Calculated properties

## zinc-blende ZnSe [No. 216]
r²SCAN+rVV10 results
Eb (hydrogenic donor): 20.9 meV
donor Bohr radius: 37.1 Å
static relative permittivity εr screening a point charge: 9.3